Simulation summary

| Compound | Symmetry | System | Theory | Remark | Defect formation enthalpy ΔHf [eV] |
|---|---|---|---|---|---|
| CInNiRh2 | P4/mmm, No. 123 | neutral vacancy on the indium sublattice (VIn), 30-atom simulation cell, with respect to the elemental phases | HSE06 | doubtful: it includes the strain energy of another functional's geometry | 2.21 |
| ordered In0.5Ga0.125Al0.375P | Pm, No. 6 | neutral vacancy on the indium sublattice (VIn) (site 4 of 4), 32-atom simulation cell, with respect to the elemental phases | HSE06 | doubtful: it includes the strain energy of another functional's geometry | 5.01 |
| MoS4Te2W2 | - | neutral vacancy on the sulfur sublattice (VS) (site 4 of 4) in a sheet, 27-atom simulation cell, with respect to the elemental phases | SevenNet-l3i5 (machine-learned potential) | - | 2.88 |
| FeV2W | Fm-3m, No. 225 | neutral vacancy on the iron sublattice (v_Fe), 32-atom simulation cell, with respect to the elemental phases | BEEF-vdW | - | 3.10 |
| Cd6SSeTe4 | Cm | neutral Cd vacancy (site 5 of 6), 24-atom cell, from the pure elements | PBEsol | - | 2.87 |
| Co3GaSc4 | P4/mmm, No. 123 | neutral cobalt antisite on the gallium site (CoGa), 32-atom simulation cell, with respect to the elemental phases | r²SCAN | doubtful | 1.02 |
| GaPdRuZr | I-4m2, No. 119 | neutral ruthenium antisite on the gallium site (RuGa), 32-atom simulation cell, with respect to the elemental phases | HSE06 | doubtful: it includes the strain energy of another functional's geometry | 1.97 |
| Ga6PtSr | P4/mmm, No. 123 | neutral gallium antisite on the platinum site (GaPt), 32-atom simulation cell, with respect to the elemental phases | r²SCAN | doubtful | 2.04 |